First-principles data

With r2SCAN, we obtain for the InAlN2(110) surface in Pna21 (InN termination above InN, from the bulk band edges) an electron affinity of 3.6 eV.